Computed values

According to HSE06 (partly with r2SCAN force constants) + T-matrix and Boltzmann transport, arsenic substituting for oxygen in GaInZnO₄ (R3m, no. 160) (ordered cell, site: O, coordination: 1 Ga + 3 Zn, charge: 0, unpaired electrons: 1, defect conc.: 1E+20 cm-3) (remark: the same calculation in r2SCAN missed its lab check; leaves out scattering by the defect's spin or reorientation; the real, disordered material conducts heat much less well) has a mean phonon-defect scattering rate (0.5 THz) of 0.21 ns⁻¹, a mean phonon-defect scattering rate (1 THz) of 5.4 ns⁻¹, a mean phonon-defect scattering rate (1.5 THz) of 99 ns⁻¹, a mean phonon-defect scattering rate (2 THz) of 240 ns⁻¹, a mean phonon-defect scattering rate (3 THz) of 93 ns⁻¹ and a mean phonon-defect scattering rate (4 THz) of 92 ns⁻¹.
At the r2SCAN + T-matrix and Boltzmann transport level, titanium substituting for carbon in 3C-SiC (F4̄3m, no. 216) (charge state +1, 1 unpaired electron, off-center Ti, resembling a vacancy-interstitial pair, phonon-carrier scattering neglected, defect concentration 1×10²⁰ cm⁻³) (remark: this method missed its lab check on dopants that give free carriers; the defect's scattering is probably a little low; leaves out scattering by the defect's spin or reorientation) shows a mean phonon-defect scattering rate (2 THz) of 0.56 ns⁻¹, a mean phonon-defect scattering rate (3 THz) of 4.0 ns⁻¹, a mean phonon-defect scattering rate (4 THz) of 28 ns⁻¹, a mean phonon-defect scattering rate (6 THz) of 260 ns⁻¹, a mean phonon-defect scattering rate (8 THz) of 250 ns⁻¹ and a mean phonon-defect scattering rate (12 THz) of 180 ns⁻¹.
According to r2SCAN + T-matrix and Boltzmann transport, a nitrogen interstitial defect in beta-Ga₂O₃ (uncharged, spin moment 1 μ_B per defect, 1e20 defects per cm³) (remark: this method missed its lab check; leaves out scattering by the defect's spin or reorientation) has a mean phonon-defect scattering rate (1.5 THz) of 1.2 ns⁻¹, a mean phonon-defect scattering rate (2 THz) of 4.7 ns⁻¹, a mean phonon-defect scattering rate (3 THz) of 40 ns⁻¹, a mean phonon-defect scattering rate (4 THz) of 62 ns⁻¹ and a mean phonon-defect scattering rate (6 THz) of 67 ns⁻¹.
At the HSE06 (partly with r2SCAN force constants) + T-matrix and Boltzmann transport level, a carbon interstitial defect in ZnO (q = +1, S = 1/2, n_def = 1 × 10²⁰ cm⁻³, no scattering by free electrons or holes) (remark: the same calculation in r2SCAN missed its lab check on dopants that give free carriers; the defect's scattering is probably a little low; leaves out scattering by the defect's spin or reorientation; from a small supercell, whose images affect the defect strongly; the longest shear waves are probably too slow; rough, as an atom is too loosely held to be harmonic) shows a mean phonon-defect scattering rate (0.5 THz) of 0.071 ns⁻¹ and a mean phonon-defect scattering rate (1 THz) of 0.80 ns⁻¹.
According to PBEsol (partly with r2SCAN force constants) + T-matrix and Boltzmann transport, yttrium substituting for indium in c-In₂O₃ (In(C2) site, q = +2, without phonon-carrier scattering, n_def = 1e20 cm⁻³) (remark: the same calculation in r2SCAN missed its lab check on dopants that give free carriers; the defect's scattering is probably a little low) has a mean phonon-defect scattering rate (0.5 THz) of 0.11 ns⁻¹, a mean phonon-defect scattering rate (1 THz) of 1.6 ns⁻¹, a mean phonon-defect scattering rate (1.5 THz) of 8.3 ns⁻¹, a mean phonon-defect scattering rate (2 THz) of 29 ns⁻¹, a mean phonon-defect scattering rate (3 THz) of 73 ns⁻¹ and a mean phonon-defect scattering rate (4 THz) of 72 ns⁻¹.
According to HSE06 (partly with r2SCAN force constants) + T-matrix and Boltzmann transport, a platinum interstitial defect in Ge (neutral defects at 1e20 cm⁻³) (remark: the same calculation in r2SCAN missed its lab check; from a small supercell, whose images affect the defect strongly; rough, as an atom is too loosely held to be harmonic) has a mean phonon-defect scattering rate (0.5 THz) of 0.13 ns⁻¹, a mean phonon-defect scattering rate (1 THz) of 43 ns⁻¹, a mean phonon-defect scattering rate (1.5 THz) of 88 ns⁻¹, a mean phonon-defect scattering rate (2 THz) of 48 ns⁻¹, a mean phonon-defect scattering rate (3 THz) of 88 ns⁻¹ and a mean phonon-defect scattering rate (4 THz) of 46 ns⁻¹.
At the PBEsol (partly with r2SCAN force constants) + T-matrix and Boltzmann transport level, sulfur substituting for germanium in zinc-blende Ge₀.₅Si₀.₅ (F4̄3m, no. 216) (ordered model, charge q = 0, n_def = 1×10²⁰ cm⁻³) (remark: the same calculation in r2SCAN missed its lab check; rough, as its electronic state depends on the k-points; the real, disordered material conducts heat much less well; the force constants are rough) shows a mean phonon-defect scattering rate (0.5 THz) of 0.42 ns⁻¹, a mean phonon-defect scattering rate (1 THz) of 10 ns⁻¹, a mean phonon-defect scattering rate (1.5 THz) of 140 ns⁻¹, a mean phonon-defect scattering rate (2 THz) of 200 ns⁻¹, a mean phonon-defect scattering rate (3 THz) of 74 ns⁻¹ and a mean phonon-defect scattering rate (4 THz) of 60 ns⁻¹.